First-principles data

When the band of the rock of CH3 bonded to Si (mixed with the motion of the slab's own bonds; the 3rd highest in wavenumber of 3 such; one mode per cell) at the reacting site after the step O-H* + SiMe3Cl → O-SiMe3* + HCl on amorphous SiO2 with 4.1 OH per nm² (1.5 nm² cell) is calculated with r²SCAN+rVV10 (remark: not checked against measurements; one small patch, and a learned potential made the glass; the product may have lower forms; less sure, as it couples to atoms that were held), the per-cell infrared absorption intensity for light polarized normal to the surface is 3.3 km/mol.
We ran r²SCAN+rVV10 on the band of the Hf-O stretch of O bonded to two Hf and Ru (mixed with the antisymmetric Hf-O stretch of O bonded to three Hf and Ru; Ru-O stretch of O bonded to two Hf and Ru; the higher in wavenumber of 2 such; one mode per cell) at the reacting site after the step O-H* + RuCp2 → O-Ru(C5H5)* + CpH on hydroxylated m-HfO$_2$($\bar{1}$11) with 2.3 terminal and 2.3 bridging OH groups per nm² (1.3 nm² cell) (remark: not checked against measurements; the product may have lower forms; less sure, as it couples to atoms that were held) and found that its per-cell infrared absorption intensity for light polarized normal to the surface is 37 km/mol.
When the band of the bend of OH bonded to Ga (the higher in wavenumber of 2 such; one mode per cell) at the reacting site before the step O-H* + Si(OEt)4 → O-Si(OEt)3* + EtOH on a-InGaZnO$_4$ with 6.9 surface OH sites per nm² (1.2 nm² cell) is calculated with PBEsol (remark: not checked against measurements; one small patch, and a learned potential made the glass; rough, from few k-points), the in-plane IR intensity per cell (x + y) is 93 km/mol.
When the band of the scissor of NH2 bonded to Si (one mode per cell) at the reacting site after the step N-Hf(NH2)(NMe2)2* + NH3 → N-Hf(NH2)2(NMe2)* + HNMe2 (earlier: Hf(NMe2)4 binds at N-H and loses NMe2 as HNMe2, then NH3 replaces the grafted group's NMe2 with NH2, releasing HNMe2) on β-Si3N4(0001) with 6.0 NH2 and 6.0 NH per nm² (1.5 nm² cell) is calculated with rev-vdW-DF2 (remark: not checked against measurements; the product may have lower forms), the per-cell infrared absorption intensity for light polarized normal to the surface is 3.1 km/mol.
We ran PBEsol on the band of the bend of SiH bonded to three Si (4 modes per cell) at the reacting site after the step SiH2Cl* → SiH* + HCl(g) (at two bonded surface atoms (Si-SiH2Cl and Si-H)) on otherwise hydrogen-terminated Si(110) surface (1.3 nm² cell) (remark: not checked against measurements; the product may have lower forms) and found that its per-cell infrared absorption intensity for light polarized normal to the surface is 0.7 km/mol.
When the band of the C-C stretch of CH bonded to two C and Ru (mixed with the bend of CH bonded to two C and two Ru; bend of CH bonded to two C and Ru; the 2nd highest in wavenumber of 3 such; one mode per cell) at the reacting site after the step RuCp2 → C10H9Ru* + H* (RuCp2 dissociates at a C-H bond of a ring) on Ru(0001), with a quarter layer of O in hcp hollows (2×2) (1.0 nm² cell) is calculated with PBEsol (remark: not checked against measurements; the product may have lower forms), the per-cell infrared absorption intensity for light polarized normal to the surface is 0.1 km/mol.
We ran r²SCAN+rVV10 on the band of the symmetric C-H stretch of CH3 bonded to In (one mode per cell) at the reacting site after the step InMe3 → InMe2* + Me* on adsorbate-free Mo(110) (1.1 nm² cell) (remark: not checked against measurements; the product may have lower forms) and found that its per-cell infrared absorption intensity for light polarized normal to the surface is 8.8 km/mol.
We ran rev-vdW-DF2 on the band of the symmetric C-H stretch of CH3 bonded to Pt (3 modes per cell) at the reacting site after the step Pt(MeCp)Me3 → C9H15Pt* + H* (Pt(MeCp)Me3 dissociates at a C-H bond of the ring's methyl) on Ir(111) with fcc-site O at one-quarter-monolayer coverage in a (2×2) arrangement (1.0 nm² cell) (remark: not checked against measurements; the product may have lower forms) and found that its per-cell infrared absorption intensity for light polarized normal to the surface is 22 km/mol.